## AgTiZr (I4mm)
r2SCAN results
volume per atom: 19.1 Å³/atom

## La$_6$Sb$_2$As$_3$Se (C2/m)
r²SCAN+rVV10 results
volume per atom: 31.0 Å³/atom

## IrRuLiSi (F$\bar{4}$3m)
r2SCAN results
volume per atom: 12.0 Å³/atom

## K2TlCu3F12 (C2/m)
r2SCAN results
volume per atom: 14.8 Å³/atom

## Cu$_2$Y$_2$La (P4/mbm)
r2SCAN results
volume per atom: 24.4 Å³/atom

## ScTm$_2$Tl$_3$S$_6$ (C2/m)
r2SCAN results
volume per atom: 24.7 Å³/atom

## Pt$_2$Mg (I4$_1$/amd)
r2SCAN results
volume per atom: 15.4 Å³/atom

## GaInLa$_2$ (Fm$\bar{3}$m)
r2SCAN results
volume per atom: 29.0 Å³/atom

## TlPbInF6 (Imma)
r2SCAN results
volume per atom: 18.4 Å³/atom

## ScAg$_2$O$_4$ (C2/c)
r2SCAN results
volume per atom: 11.6 Å³/atom

## RuCuAgO$_4$ (Imma)
r2SCAN results
volume per atom: 12.1 Å³/atom

## Al$_3$Pt$_4$MgSr$_2$ (P$\bar{4}$m2)
r2SCAN results
volume per atom: 20.1 Å³/atom

## Ca6PdIn3 (P21/m)
r2SCAN results
volume per atom: 28.9 Å³/atom

## IrPdMnO$_6$ (P$\bar{3}$1c)
r²SCAN+U results
volume per atom: 10.8 Å³/atom

## RhLiRb$_2$F$_6$ (Fm$\bar{3}$m)
r2SCAN results
volume per atom: 13.9 Å³/atom

## InCa$_3$Cs$_4$Br$_{12}$ (Im$\bar{3}$m)
r²SCAN+rVV10 results
volume per atom: 36.4 Å³/atom

## AsCl$_5$ (Pmmn)
r²SCAN+rVV10 results
volume per atom: 27.4 Å³/atom

## NaCrHf2F11 (P-1)
r²SCAN+U results
volume per atom: 14.4 Å³/atom

## Hf5Fe4Ag (P4/mmm)
r2SCAN results
volume per atom: 16.4 Å³/atom

## Zn$_4$Ba$_4$N (I4/mmm)
r2SCAN results
volume per atom: 30.2 Å³/atom

## Tl4Tb3YS8 (R-3m)
r²SCAN+rVV10 results
volume per atom: 25.9 Å³/atom

## HfAc$_2$SrO$_6$ (R3)
r2SCAN results
volume per atom: 16.4 Å³/atom

## AgKGeF$_6$ (P312)
r2SCAN results
volume per atom: 16.7 Å³/atom

## Ni$_2$VTi$_3$ (Pmma)
r2SCAN results
volume per atom: 14.1 Å³/atom